Simulation summary

| crystal | symmetry | functional | formation energy per atom [eV atom⁻¹] |
|---|---|---|---|
| LaAu₁₀Zn₂ | Fmmm, orthorhombic | r2SCAN meta-GGA | -0.33 |